Calculated properties

crystal  symmetry  case  theory  remark  volume per atom [A^3/atom]
Mg$_{4}$TeSe$_{3}$  P$\bar{4}$3m  -  DFT (LDA)  -  26.9
NbV$_{3}$Ni$_{2}$  Fmm2  -  r²SCAN+rVV10  -  13.2
CuBrCl  P2/m  -  r²SCAN+D3(BJ)  doubtful  23.4
BaAu$_{2}$Ni  R$\bar{3}$m  -  DFT (r2SCAN)  -  24.1
ScY2AlN4  R-3m  -  OFR2  -  12.1
NaSrSb  F$\bar{4}$3m  -  TM  -  36.3
CsAlSeS  Ama2  -  DFT-PBEsol  -  35.0
Hf$_{2}$ZrS$_{2}$Se$_{4}$  P3m1  -  rVV10  -  24.8
CsKLi$_{2}$ZrSe$_{4}$  P2  under uniaxial strain of -2% in the [100] direction  DFT (r2SCAN)  -  30.7
Cd$_{4}$BeS$_{4}$Se  R3m  -  SG4  -  23.2
Cs$_{2}$PtSSe  Imm2  -  DFT (r2SCAN)  -  30.9
ScTiNi$_{2}$  P4/mmm  -  DFT (r2SCAN)  -  14.6
AuAl  P2$_{1}$3  -  r²SCAN+SOC  -  16.4
SnPb$_{3}$Se$_{2}$Te$_{2}$  R3m  -  rVV10  -  32.6
Ni3AgN  Pm-3m, no. 221  +1.5% equibiaxial strain in (001)  PET-OMat-S (machine-learned potential)  -  11.3
MgGaAl  I4mm  -  HSE12s  -  18.4